Computed values

clean Si(001)-(2×1) surface, band of the scissor of SiH2 bonded to C and Ge (one mode per cell) at the reacting site after the step SiH3CH3(g) → SiH2CH3* + H* (at neighbouring atoms of two dimers in one row (bare Si and bare Ge)), computational cell 2.4 nm² in area | r2SCAN+rVV10 (remark: the product may have lower forms) | ν̃_harm 936 1/cm | ν̃_harm with H replaced by ²H 687 1/cm
Ru(0001)-p(2×2)-O (θ = 1/4, hcp sites), C atom (bonded to H and 2 C; one of 5 alike) of intact adsorbed PhSH, 0.99 nm⁻² coverage | RPBE ΔSCF on r2SCAN+rVV10 geometries (remark: its lab check passed, but had no case like this; at best metastable, as a reacted form is lower) | C 1s core-level binding energy (CLBE, Fermi-level reference, aligned to one measured peak) 284.35 eV
Cl_O defect in a-In-Ga-O (In/Ga = 1/2), at an O site originally bonded to Ga at 1.79 Å, Ga at 1.83 Å | DD-PBE0 (remark: a learned potential made the glass; not checked against measurements; one site in one model) | V_O filling energy per ½Cl₂ (charge 0 vacant, +1 occupied, ε_F at the CBM, negative if energy is released) 0.23 eV | V_O filling energy per ½Cl₂ (charge +2 vacant, +1 occupied, ε_F at the CBM, negative if energy is released) -3.10 eV
MgO [Fm3̄m, no. 225], tensile loading in the [100] direction, uniaxial stress state | PBEsol (remark: not checked against measurements; in r2SCAN an instability sets in before the peak) | engineering tensile strain at peak stress 17.5 %
GaAs, vacant As site, μ_tot(q = +1) = 0 μB, μ_tot(q = 0) = 1 μB | HISS (remark: one charge is never the lowest (negative U); such values missed their lab check) | emission bandwidth at 0 K for hole capture by a center of charge 0 0.16 eV
nitrogen incorporated in place of oxygen in an amorphous oxide of In, Ga and Zn in the atomic ratio 4:2:3, O site with Ga–O = 1.85 Å and In–O = 2.09, 2.14 Å before defect formation, E_F = E_CBM, chemical potentials from ½N₂ and ½O₂ | HSE06 (relaxed in HSE06) (remark: a learned potential made the glass; not checked against measurements, and a related check on crystals missed; one site in one model; includes a lasting rearrangement of the glass) | defect formation energy E^f[X^q] for q = -1 4.20 eV
a-SiO₂ slab with 4.1 surface OH per nm², reaction O-H* + Ru(tmm)(CO)3 → O-Ru(CO)3(tmm·H)* (Ru(tmm)(CO)3 = tricarbonyl(trimethylenemethane)ruthenium) at a full inhibitor layer of CF3COOH (bound by CF3COOH + OH* → C2O2F3* + H2O; 3.4 per nm²), less one molecule per cell,, 1.45 nm² of surface per supercell | HSE06-D3(BJ)//r2SCAN+rVV10 (remark: not checked against measurements; one patch of a glass that a learned potential made; the slab has a lower form) | ΔE_rxn (separated reactants → adsorbed products) -0.18 eV
reaction RhCp(CO)2* → Rh(CO)2* + (Cp)* on Rh(111) precovered with 5.1 H per nm², slab area 1.57 × 10⁻¹⁴ cm² per cell | rev-vdW-DF2 (remark: this method missed its lab check on clean surfaces' barriers; only an estimate, as no saddle converged; DFT didn't follow the whole path) | barrier height from the adsorbed reactant to the transition state 0.53 eV | apparent activation energy relative to the gas-phase reactant -2.60 eV